First-principles data

Compound; Case; Functional; Remark; Isotropic ²⁹Si hyperfine parameter A_iso [MHz]; Anisotropic ²⁹Si hyperfine constant b (A∥ = a + 2b) [MHz]
diamond cubic silicon; vanadium interstitial defect, charge +2, spin 3/2, about Td symmetry, nucleus: Si with 4 Si at 2.34 to 2.35 Å, 4.82 Å from the atom with the most spin, mean of 4 alike; DD-PBE0 on HSE06 geometries; the isotropic part lacks core polarization; -7.11; -0.97